Q: What does HSE06 give for F on O's site next to Ti on Mg's site in MgO (Fm-3m) (charge 0, spin 3/2, about Cs symmetry, nucleus: O with 6 Mg at 2.09 to 2.14 Å, 4.58 Å from the atom with the most spin, mean of 2 alike)?
A: The isotropic ¹⁷O hyperfine constant A_iso is -1.78 MHz, the uniaxial hyperfine constant b of the oxygen-17 nucleus (A∥ = a + 2b) is -0.17 MHz, the oxygen-17 quadrupole coupling constant (QCC) is 0.40 MHz, the asymmetry parameter of the electric-field-gradient (EFG) tensor is 0.59, the Voronoi spin population of the atom is 0.002 electrons and the s-orbital spin population in the atom's PAW sphere is 0.001 electrons.

Task: estimate the RPBE//r²SCAN+rVV10 result for the removal of one surface atom as Rh(g) on initially bare Rh(100), after adsorbing 3.5 F per nm² (1.15 nm² cell) (remark: not checked against measurements; an upper bound).
Answer: removal energy of the most easily removed site found, with surface species providing any ligands 5.43 eV

Task: estimate the r²SCAN on HSE06 geometries result for Sc_Hf–Sc_Hf in ordered Hf0.5Zr0.5O2 (#7) (polar orthorhombic phase, Hf and Zr in alternate (001) planes, charge -1, spin 1/2, about C1 symmetry, nucleus: O with 2 Sc at 2.15 to 2.25 Å and 1 Zr at 2.25 Å, with the most spin) (remark: this charge is never the stable one; in a test radical the isotropic part was over 25% off the all-electron value).
Answer: isotropic ¹⁷O hyperfine constant A_iso -89.4 MHz and uniaxial hyperfine constant b of the oxygen-17 nucleus (A∥ = a + 2b) -113 MHz

Task: estimate the PW6B95-D3(BJ)//ωB97X-D3(BJ) result for the oxidative addition reaction Co(CH2CHCH2)(CO)2 + CH3OH → CoH(CH2CHCH2)(CH3O)(CO)2 in the gas phase (remark: the same calculation in ωB97M-V missed its lab check on activation energies).
Answer: enthalpy barrier at 298 K with respect to the free reactants on the singlet potential energy surface 139.4 kJ mol⁻¹

Task: estimate the rev-vdW-DF2 result for CH3OH/MoSi2(110) (tetragonal phase, Mo/Si-terminated).
Answer: adsorption zero-point energy difference, adsorbed minus free state 0.06 eV, net QTAIM charge on the adsorbate 0.00 e, adsorbate-induced work function change, one adsorbate per 1.25 nm² -0.59 eV and highest harmonic vibrational frequency of the adsorbate 3574 cm-1

Q: What does r²SCAN give for a Zn atom (neighbours O at 2.08, 2.09, 2.10 and 2.20 Å; H at 1.70 Å; nearest metal Zn at 2.82 Å; 1.7 Å from the defect) at interstitial H (charge -1; as H on metal; nearest metals Zn at 1.7 Å, Zn at 1.8 Å, Zn at 2.8 Å, Zn at 3.1 Å and In at 3.5 Å) in amorphous indium-zinc oxide (1:1 In:Zn) (remark: such values missed their lab check; a learned potential made the glass; usually not the lowest form at this charge)?
A: The C_Q(⁶⁷Zn) is 9.1 MHz and the EFG tensor asymmetry is 0.46.

Q: What does HSE06//r²SCAN+rVV10 give for diamond(100)-(2×1), with one H on each dimer atom, after replacing 4.0 H per nm² by Br (1.01 nm² surface cell) (remark: r2SCAN+rVV10 missed its lab check on level shifts)?
A: The shift of the vacuum level from the unmodified surface, relative to the potential deep in the slab is 1.52 eV.

Q: What does r²SCAN give for an O atom (bonded to 2 Ga and 1 Zn; 3.19 Å from the defect) at an O vacancy (charge 0; the missing O was bonded to 1 Ga and 2 Zn; nearest metals Ga at 1.5 Å, Zn at 1.8 Å, Zn at 2.1 Å, Ga at 2.8 Å and Ga at 3.3 Å) in amorphous gallium-zinc oxide (1:1 Ga:Zn) (remark: not checked against measurements; a learned potential made the glass; with the core hole its sign may differ)?
A: The initial-state oxygen 1s core-electron binding energy minus its mean value in the film without defects is 0.15 eV and the initial-state oxygen 1s core-electron binding energy minus that of the same atom without the defect is 0.01 eV.

Q: What does r²SCAN give for an interstitial Cu atom close to the interface between SiO2 and Si(001) (model no. 2) (2.7 Å into the Si from interface 1, bonded to 1 O + 6 Si at charge +1, bonded to 1 O + 1 Si at charge -1) (remark: one site in one model; shallow levels aren't counted; includes a wider rearrangement of the stack; its depth differs with its charge)?
A: The q(EF = E_VBM), Si is 1 e and the stable charge state at the Si CBM is -1 e.

Task: estimate the PBEsol result for diffusion of hydrogen along the Σ5 (210)[001] symmetrical tilt grain boundary in body-centered cubic tungsten (remark: the same calculation in r2SCAN missed its lab check).
Answer: Ea along [001], with any defect formation energy included 0.21 eV, Ea along [1-20], with any defect formation energy included 0.80 eV, activation energy in the easiest direction minus the bulk value 0.01 eV and activation energy in the easiest direction minus the bulk value, plus the segregation energy -1.04 eV

Q: What does r²SCAN ΔSCF on r²SCAN+rVV10 geometries give for a C atom (in a molecule with no bond to the surface; bonded to 3 H and N; C-N 1.45 Å; one of 2 alike) of intact adsorbed Ta(NMe2)5 on clean (110) surface of NiAl (adsorbed at a surface density of 1.08 × 10¹⁴ per cm²) (remark: not checked against measurements; the hole is probably overscreened in this small cell; a charge-transfer final state, so the main line may lie higher)?
A: The C 1s BE shift (adsorbate-free surface WF added, ref. C bonded to 3 H and N in PDMAT gas) is 0.71 eV and the final-state (screening) part of the C 1s shift (relative to C bonded to 3 H and N in gaseous Ta(NMe2)5, after adding the adsorbate-free surface's work function) is -0.38 eV.

Task: estimate the PBEsol result for the band of the antisymmetric deformation of CH3 bonded to Si (2 modes per cell) at the reacting site after the step SiH3CH3(g) → SiH2CH3* + H* (at the two atoms of one dimer (bare Ge and bare Ge)) on Ge(001)-2×1 surface without adsorbates (cell area 2.6 nm²) (remark: not checked against measurements; the product may have lower forms; rough, from few k-points).
Answer: total in-plane IR intensity per cell (both components added) 40 km/mol